Computed values

aqueous [Sn(C6H5N3)(H2O)3]²⁺, distorted seesaw, singlet, ligand bound by 1 ring N, protonated at ring N; ligand, in any protonation state: benzotriazole by B3LYP-D4/C-PCM with no outer waters → O–H distance for the bond involving the most positive hydrogen atom 0.974 Å, vibrational ZPE 475.9 kJ mol⁻¹, coordination number of tin 4
zinc-doped ZrO2 in the polar Pca2_1 phase, Zn on 6.25% of cation sites with compensating V_O on 3.12% of O sites, stress-free, one quasi-random Zr30Zn2O62 cell, uniform polarization reversal with oxygen crossing the cation planes, through Pbcm by PBEsol (remark: the same calculation in r2SCAN+rVV10 missed its lab check; includes an atom's hop to another site; real films switch at far lower fields) → intrinsic coercive field for forward switching, from the steepest slope of the energy path 19.1 MV/cm, theoretical intrinsic coercivity from the steepest slope of the polarization-reversal path, backward 11.1 MV/cm